PBE gives monoclinic TaNbP2 (Cm) (remark: doubtful: it includes the strain energy of another functional's geometry) a formation enthalpy of -1.00 eV atom⁻¹.
r2SCAN predicts that trigonal Sc3AlIn2N6 (P31m) has a formation enthalpy of -1.25 eV atom⁻¹.
PBEsol predicts that tetragonal CuZnH2 (P4/mmm) has a formation enthalpy of 0.48 eV atom⁻¹.
PBEsol predicts that Mn2SeTe (P-6m2) (remark: doubtful: it includes the strain energy of another functional's geometry) has a formation enthalpy of -0.14 eV atom⁻¹.
revPBE gives rhombohedral Hf2Ta3N5 (R-3m) (remark: doubtful: it includes the strain energy of another functional's geometry) a formation enthalpy of -1.04 eV atom⁻¹.
revTPSS gives Os4Li3Si3 (C2/m) (remark: doubtful: it includes the strain energy of another functional's geometry) a formation enthalpy of -0.09 eV atom⁻¹.
revPBE gives cubic LaYTi2S6 (Fm-3m) a formation enthalpy of -1.45 eV atom⁻¹.
LDA gives trigonal TaWS3Se (P3m1) (remark: doubtful: it includes the strain energy of another functional's geometry) a formation enthalpy of -1.00 eV atom⁻¹.
PBE predicts that HfZr3O8 (Pm) has a formation enthalpy of -3.45 eV atom⁻¹.
PET-OMat-S (machine-learned potential) predicts that hexagonal Nb2FeCo3 (P63/mmc) has a formation enthalpy of -0.15 eV atom⁻¹.
PBE predicts that trigonal Cd4S3Se (P3m1) has a formation enthalpy of -0.65 eV atom⁻¹.
MACE-MPA-0 (machine-learned potential) predicts that monoclinic titanium orthosilicate (Cc) has a formation enthalpy of -3.05 eV atom⁻¹.
PBE+U gives EuSb2S4 (Pnma) a formation enthalpy of -1.05 eV atom⁻¹.
PBEsol predicts that ZrMoN2 (R-3m) (remark: doubtful: it includes the strain energy of another functional's geometry) has a formation enthalpy of -1.12 eV atom⁻¹.
PBEsol predicts that C49 HfSi2 (Cmcm) has a formation enthalpy of -0.66 eV atom⁻¹.
PBE+U gives K2EuIn7 (Cmcm) a formation enthalpy of -0.26 eV atom⁻¹.
PBE predicts that orthorhombic Fe2CoCu (Cmmm) has a formation enthalpy of 0.08 eV atom⁻¹.
MACE-MPA-0 (machine-learned potential) gives Ni2InAs (Pmn21) a formation enthalpy of -0.22 eV atom⁻¹.
PBEsol gives cubic Ru5Cu3 (Im-3m) a formation enthalpy of 0.53 eV atom⁻¹.
PBEsol predicts that a 2D sheet of CoTiO2Br2 has a formation enthalpy of -1.63 eV atom⁻¹.
r2SCAN+rVV10 predicts that ScPtZn (Cmcm) has a formation enthalpy of -1.01 eV atom⁻¹.
PBEsol gives ScAl3O6 (R3) a formation enthalpy of -3.20 eV atom⁻¹.
LDA predicts that cubic V6AlP (Pm-3) (remark: doubtful: it includes the strain energy of another functional's geometry) has a formation enthalpy of -0.39 eV atom⁻¹.
PBEsol predicts that AuCo2BiO4 (C2/m) has a formation enthalpy of -0.86 eV atom⁻¹.
r2SCAN predicts that monoclinic Co2NiCu (Cm) (remark: doubtful: it includes the strain energy of another functional's geometry) has a formation enthalpy of 0.08 eV atom⁻¹.
TPSS predicts that monoclinic Cd4SnSiO8 (P2/m) (remark: doubtful: it includes the strain energy of another functional's geometry) has a formation enthalpy of -1.53 eV atom⁻¹.
PBE gives ErTlSeTe (R3m) a formation enthalpy of -1.14 eV atom⁻¹.
MACE-MPA-0+D3(BJ) (machine-learned potential) predicts that tetragonal HfZr2SnO8 (I-4) has a formation enthalpy of -3.17 eV atom⁻¹.
PET-OMAD-S+D3(BJ) (machine-learned potential) gives tetragonal Rb2SnGeBr6 (P4/mmm) a formation enthalpy of -1.34 eV atom⁻¹.
In the lab, HgTe (F-43m) shows a formation enthalpy of -7.6 kcal/mol, or -0.165 eV/atom (298 K). r2SCAN gives rock-salt mercury telluride (Fm-3m) (remark: doubtful: it includes the strain energy of another functional's geometry) a formation enthalpy of -0.03 eV atom⁻¹.
PBE gives tetragonal SnNiPF (P4/mmm) a formation enthalpy of -0.47 eV atom⁻¹.
LDA predicts that monoclinic MnZnSSe (Cm) (remark: doubtful: it includes the strain energy of another functional's geometry) has a formation enthalpy of -0.61 eV atom⁻¹.